Q: What does PET-OMAD-S+D3(BJ) (machine-learned potential) give for SiSSe (space group Ima2) (+1% biaxial strain in the (010) plane) (remark: doubtful: it relaxed to a cell whose proportions differ from the given one's by over 8%; without LO-TO splitting)?
A: The highest Γ-point phonon frequency is 568 1/cm.

Task: estimate the PET-MAD-S 1.6 (machine-learned potential) result for monoclinic Cu3TlO2 (space group No. 3) (at a pressure of 20 GPa) (remark: without LO-TO splitting).
Answer: highest Γ-point phonon frequency 707 1/cm